First-principles data

r2SCAN+rVV10 with HSE06 band edges run on Fm-3m Al(100) on P-4m2 InGaAs2(112) [zincblende (110)] (remark: this method failed a lab check: a barrier's change between two metals on one substrate) finished: n-type Schottky barrier height = -0.103 eV, p-type Schottky barrier height = 0.662 eV
r2SCAN+rVV10 run on Hf(0001) on top of cubic ZnS(110) (remark: this method failed a lab check: work of separation) finished: W_sep = 2.38 J/m²
r2SCAN+rVV10 run on Cu(100) on top of AlN(101̄0), lattice match 2 finished: shortest interatomic distance across the interface = 1.99 Å, interface dipole potential = 0.336 eV
r2SCAN+rVV10 run on Pnma Nb2C(201) on R-3 BaSnF6(11-20) (remark: this method failed a lab check: work of separation) finished: W_sep = 1.88 J/m²
r2SCAN run on ScNbBC (space group Cmcm) finished: V/N = 12.3 A^3/atom
r2SCAN+rVV10 run on FeCo(110) on top of BeO(101̄0) (remark: this method failed a lab check: work of separation) finished: W_sep = 1.35 J/m²
r2SCAN+rVV10 run on Fm-3m Al(100) on Pnma CaSnO3(010) finished: shortest interatomic distance across the interface = 1.87 Å, interface dipole potential = 0.785 eV
r2SCAN+rVV10 with HSE06 band edges run on HfMo₂(100)/SrO(100) interface (remark: this method failed a lab check: a barrier's change between two metals on one substrate) finished: n-type Schottky barrier height = 0.437 eV, p-type Schottky barrier height = 4.34 eV